{"compound": "gas-phase electron-impact dissociative ionization Ta(CF3)F4 + e⁻ → Ta(CF3)F3⁺ (rearranged) + F + 2e⁻", "method": "PBE0-D3(BJ)//ωB97X-D3(BJ)", "remark": "not checked against measurements", "thermochemical onset at 0 K [eV]": 12.63}
{"compound": "a-GeS2", "system": "reaction S-S + HF → S-F + H-S of one molecule with one S-S bond, at one 2.05 Å bond picked as typical, with the attacked S bonded to 1 S and 1 Ge, and the leaving S to 2 S at an angle of 107° to the bond", "method": "transition-state theory on r2SCAN+rVV10", "remark": "not checked against measurements; a learned potential made the glass; other bonds change too; the highest of 2 saddles; a higher saddle may lie on the way; no tunnelling or back reaction", "log10 prefactor (s⁻¹, incl. ZPE term, 25 °C)": 14.0, "log₁₀ k (k in s⁻¹, from the reactant complex, 400 °C)": -6.6, "log₁₀ k_eff (effective rate per bond in s⁻¹, equilibrium with 1 bar gas, 400 °C)": -10.5, "log10 prefactor (s⁻¹, incl. ZPE term, 400 °C)": 13.1, "log₁₀ k (k in s⁻¹, from the reactant complex, 900 °C)": 1.5, "log₁₀ k_eff (effective rate per bond in s⁻¹, equilibrium with 1 bar gas, 900 °C)": -3.2}
{"compound": "gas-phase reaction TiCl2(NH2)2 → TiCl2(NH2) + NH2", "method": "CCSD(T)//PBE0-D3(BJ)", "remark": "not checked against measurements", "BDE at 298 K [kJ/mol]": 343.1}
{"compound": "indium zinc oxide (amorphous, 1 In per 5 Zn)", "system": "O atom (neighbours Zn at 1.97 Å (which has 3 O), Zn at 1.97 Å (4 O), Zn at 1.98 Å (4 O), In at 2.13 Å (5 O); 3.66 Å from the defect) at an O vacancy holding one H (charge +1; as H on metal; the missing O was bonded to 1 In and 3 Zn; nearest metals Zn at 1.9 Å, Zn at 2.0 Å, In at 2.4 Å, Zn at 2.8 Å and Zn at 3.1 Å)", "method": "r2SCAN meta-GGA", "remark": "such values missed their lab check; a learned potential made the glass", "¹⁷O quadrupolar coupling constant C_Q [MHz]": -2.96, "EFG tensor asymmetry": 0.43}
{"compound": "Ge (Fd-3m) with B on 1.56% of the Ge sites (6.8×10²⁰ cm⁻³)", "system": "periodic array of neutral dopants, at the undoped r2SCAN lattice, no spin-orbit coupling, conduction band edge taken at L", "method": "r2SCAN meta-GGA", "remark": "the same calculation in HSE06 missed its lab check; the band edge that is followed isn't the host's outermost in this method", "calculated carrier-induced bandgap shift at matched hole density (undoped host, uniform neutralising background) [eV]": 0.008}
{"compound": "the reaction CH3N(CH)N* → CH3NN* + CH* on Pt(111)", "method": "harmonic transition-state theory on RPBE//rev-vdW-DF2", "log10 of the rate constant of the forward reaction in s⁻¹ at 200 °C": 6.9, "log10 of the rate constant of the forward reaction in s⁻¹ at 300 °C": 8.1, "log10 of the rate constant of the forward reaction in s⁻¹ at 400 °C": 9.0, "log10 k_b (s⁻¹ per site, unit coverages) at 300 °C": 1.0}
{"compound": "clean (001) surface of C54-type TiSi2", "system": "tricarbonyl(trimethylenemethane)ruthenium adsorbed, 1.57 nm² surface unit cell, gas-phase pressure of 10 Pa", "method": "transition-state theory on optB88-vdW//r2SCAN+rVV10", "remark": "not checked against measurements; the slab has a lower form", "base-10 logarithm of the equilibrium fractional coverage of the intact adsorbate at 250 °C, without reactions": 0.0}
{"compound": "SrTiO3 in the perovskite structure with 1 H_i and 1 Ti-site Y per 8 f.u.", "system": "stress-free P1 cell, most stable ordering found, pseudocubic frame with a ≤ b ≤ c", "method": "r2SCAN+rVV10", "remark": "this method missed its lab check; the cell is polar, so this may be a frozen ferroelectric's response; omits the quantum motion that keeps real SrTiO3 non-polar", "ω_soft (E ∥ a) [cm⁻¹]": 194, "soft-mode wavenumber along b [cm⁻¹]": 128, "soft-mode wavenumber along c [cm⁻¹]": 51, "Δε_soft/ε_ion along a": 0.18, "soft-mode dielectric strength normalised to the sum over all polar phonons (E ∥ b)": 0.16, "soft-mode fraction of the ionic dielectric constant along c": 0.19}